Computed values

[DFT-r2SCAN] Ti2CO (R-3m): atomic volume = 10.0 Å3/atom